Within ωB97X-D3(BJ), gaseous SeH(hmds) (name: (bis(trimethylsilyl)amido)hydridoselenium) is found to have a Se–H distance (center to ligand) of 1.475 Å, an internuclear separation R(Se–N) of 1.849 Å and an angle subtended at Se by H and N of 98 degrees.